Computed values

Q: What does r2SCAN on HSE06 geometries give for the Al_Hf-N_O associate in monoclinic HfO2 (charge -1, spin 1/2, on the O site with 3 Hf at a mean 2.08 Å, about C1 symmetry, nucleus: O with 3 Hf at 2.04 to 2.14 Å, 2.81 Å from the atom with the most spin) (remark: this charge is never the stable one)?
A: The quadrupolar coupling constant χ of oxygen-17 is 0.75 MHz and the spin-up minus spin-down electron count in the atom's Voronoi cell is 0.033 electrons.

Q: What does r2SCAN on HSE06 geometries give for the C_O-Ga_Si associate in α-quartz SiO2 (P3_221) (charge -1, spin 1, about C1 symmetry, nucleus: O with 2 Si at 1.61 to 1.62 Å, 3.1 Å from the atom with the most spin)?
A: The quadrupolar coupling constant χ of oxygen-17 is -5.32 MHz and the spin-up minus spin-down electron count in the atom's Voronoi cell is 0.021 electrons.